## BaMn(SO4)2 [P321]
r2SCAN+U results
remark: the magnetic order is undecided
largest local moment: 4.30 μ_B
μ_0M_s: 0.34 T
lowest energy among non-FM spin configurations, referenced to FM: 0.0 meV per magnetic atom

## ordered HfPtSn0.5Ge0.5 [R3m, #160]
a learned potential, Reuss's bound at 300 K, on a structure that the potential relaxed and DFT didn't results
Reuss bulk modulus at 300 K from a machine-learning interatomic potential: 157.1 GPa

## GaTeI [Pnnm]
r²SCAN results
magnetization M: 0.00 Bohr magnetons per atom

## BaO6TeTi [P312, #149]
r²SCAN results
magnetization M: 0.00 Bohr magnetons per atom